Within r²SCAN, Rb2SnSeTe in P21/m is found to have an avg. 1NN shell distance (Rb site) of 3.595 Å.